Simulation summary

With PBEsol+D3(BJ), we obtain for the neutral gallium vacancy (VGa) (site 3 of 4) in Ga4HgAs4S [Cm] (30-atom supercell, referenced to the pure elements) (remark: doubtful: it includes the strain energy of another functional's geometry) an energy of formation of 3.39 eV.
With vdW-DF2, we obtain for a neutral rhodium antisite on the aluminum site (RhAl) (14-fold site) in Al8Cu2Ni3Rh3 [P4/mmm] (32-atom supercell, referenced to the pure elements) (remark: doubtful: it includes the strain energy of another functional's geometry) an energy of formation of 1.22 eV.
With HSE06 hybrid DFT, we obtain for a neutral In vacancy (10-fold site) in In10Sn4Bi [I4/m] (30-atom cell, from the pure elements) (remark: doubtful: it includes the strain energy of another functional's geometry) an energy of formation of -0.18 eV.
Calculations on the neutral tellurium vacancy (VTe) (site 4 of 9) in a sheet of ZrHf4STe9 (30-atom supercell, referenced to the pure elements) with r2SCAN meta-GGA yield an energy of formation of 2.69 eV.
Calculations on a neutral W interstitial in W2TiMoSe8 [Pmm2] (24-atom cell, from the pure elements) with r2SCAN meta-GGA (remark: doubtful: it includes the strain energy of another functional's geometry) yield an energy of formation of 2.63 eV.
With HSE06 hybrid DFT, we obtain for a neutral tin antisite on the mercury site (SnHg) in SnHgCu2S2Se2 [C2] (32-atom supercell, referenced to the pure elements) (remark: doubtful: it includes the strain energy of another functional's geometry) an energy of formation of 0.68 eV.
Calculations on the neutral palladium vacancy (VPd) (next to 6 Ag, 2 Mg and 4 Pd) in Ag5Pd6Mg [C2/m] (36-atom supercell, referenced to the pure elements) with rev-vdW-DF2 (remark: doubtful: it includes the strain energy of another functional's geometry) yield an energy of formation of 1.10 eV.
Calculations on the neutral chlorine vacancy (VCl) in NiCa2Te4O10Cl2 [P-1] (38-atom supercell, referenced to the pure elements) with DFT (PBEsol) yield an energy of formation of 2.41 eV.
With SOGGA11, we obtain for a neutral sulfur antisite on the selenium site (SSe) (site 7 of 7) in Zn8SSe7 [R3m] (48-atom supercell, referenced to the pure elements) (remark: doubtful: it includes the strain energy of another functional's geometry) an energy of formation of -0.14 eV.
With DFT (PBEsol), we obtain for the neutral gallium vacancy (VGa) (site 1 of 4) in Ga9AgY2 [P4/mmm] (24-atom supercell, referenced to the pure elements) an energy of formation of 0.51 eV.
Calculations on a neutral sulfur antisite on the carbon site (SC) (next to 3 Hf and 3 Zr) in ZrHf3C2S2 [P3m1] (32-atom supercell, referenced to the pure elements) with r2SCAN meta-GGA yield an energy of formation of 0.84 eV.
Calculations on the neutral arsenic vacancy (VAs) in Ti2NAs [P6_3/mmc] (32-atom supercell, referenced to the pure elements) with optPBE-vdW (remark: doubtful: it includes the strain energy of another functional's geometry) yield an energy of formation of 2.19 eV.
Calculations on a neutral arsenic antisite on the antimony site (AsSb) (site 4 of 4) in Ga4InAsSb4 [R3m] (30-atom supercell, referenced to the pure elements) with DFT-LDA (remark: doubtful: it includes the strain energy of another functional's geometry) yield an energy of formation of -0.11 eV.
With DFT-LDA, we obtain for the neutral tellurium vacancy (VTe) in RhTe6Cl3 [R-3c] (40-atom supercell, referenced to the pure elements) (remark: doubtful: it includes the strain energy of another functional's geometry) an energy of formation of 1.56 eV.
Calculations on a neutral Zn vacancy (site 2 of 4) in Mg3Zn8Sn [P3m1] (36-atom cell, from the pure elements) with r2SCAN meta-GGA yield an energy of formation of 0.23 eV.
With rVV10, we obtain for a neutral iodine antisite on the bromine site (IBr) in Y2O2BrI [P4mm] (48-atom supercell, referenced to the pure elements) an energy of formation of 0.52 eV.
With PET-OMat-S (machine-learned potential), we obtain for a neutral titanium antisite on the tellurium site (TiTe) (next to 2 Ni and 2 Ti) in Ni2TiTe3 [P2_1/m] (24-atom supercell, referenced to the pure elements) (remark: doubtful: it includes the strain energy of another functional's geometry) an energy of formation of 2.67 eV.
Calculations on a neutral N interstitial in VNi3Se4 [P-43m] (32-atom cell, from the pure elements) with HSE06 hybrid DFT (remark: doubtful: it includes the strain energy of another functional's geometry) yield an energy of formation of 0.02 eV.
Calculations on a neutral nickel antisite on the antimony site (NiSb) in NiBa3Sb2O9 [P-3m1] (30-atom supercell, referenced to the pure elements) with DFT (PBEsol) yield an energy of formation of 3.96 eV.
With PET-OMat-S (machine-learned potential), we obtain for a neutral scandium antisite on the magnesium site (ScMg) in ZnSc2Mg [P4/mmm] (32-atom supercell, referenced to the pure elements) an energy of formation of 0.48 eV.
With DFT (PBEsol), we obtain for the neutral tantalum vacancy (VTa) in IrNbTaTi [F-43m] (32-atom supercell, referenced to the pure elements) an energy of formation of 3.29 eV.
With r2SCAN-L, we obtain for the neutral zirconium vacancy (VZr) (site 2 of 4) in Zr2B [R3m] (24-atom simulation cell, Zr-rich chemical potentials) (remark: doubtful: it includes the strain energy of another functional's geometry) an energy of formation of 3.77 eV.
With r2SCAN meta-GGA, we obtain for a neutral thallium interstitial (Tl(i)) in TlAgS [Pnma] (24-atom supercell, referenced to the pure elements) an energy of formation of 1.43 eV.
Calculations on the neutral nitrogen vacancy (VN) (site 2 of 3) in Ga4N3As [Pmn2_1] (32-atom supercell, referenced to the pure elements) with DFT (PBEsol) yield an energy of formation of 2.68 eV.